DD-PBE0 on HSE06 geometries run on c-diindium trioxide, zirconium-fluorine pair (Zr_{In}–F_{i}), charge +1, spin 1/2, on the In site with 6 O at a mean 2.19 Å, about C1 symmetry, nucleus: In with 6 O at 2.09 to 2.23 Å, 2.13 Å from the atom with the most spin (remark: a lower, rearranged state exists) finished: e²Qq/h of ¹¹⁵In = 138 MHz, Voronoi atomic spin population ρ = -0.005 electrons